Calculated properties

crystal; symmetry; theory; resistivity times mean free path along worst axis [×10⁻¹⁶ Ω m²]
La4AgGaO; Cmcm; r2SCAN; 121